{"formula": "Ga1 N1", "case": "Ca_Ga–Fe_Ga pair, charge 0, spin 2, about Cs symmetry, nucleus: Ga with 4 N at 1.94 to 1.98 Å, 3.17 Å from the atom with the most spin", "xc": "r2SCAN on HSE06 geometries", "C_Q(⁶⁹Ga) [MHz]": 9.92, "integrated spin magnetization in the atom's Voronoi volume [electrons]": 0.011}
{"formula": "β-gallium(III) oxide", "case": "gallium-site technetium, charge +1, spin 3/2, on the Ga site with 6 O at a mean 2.00 Å, about Cs symmetry, nucleus: Ga with 4 O at 1.82 to 1.89 Å, 3.45 Å from the atom with the most spin, mean of 2 alike", "xc": "HSE06", "C_Q(⁶⁹Ga) [MHz]": 20.9, "η_EFG": 0.32, "integrated spin magnetization in the atom's Voronoi volume [electrons]": 0.003, "integrated s spin density inside the atomic PAW sphere [electrons]": 0.002, "PAW-sphere p spin population of the atom [electrons]": 0.002, "d-orbital spin population in the atom's PAW sphere [electrons]": 0.001}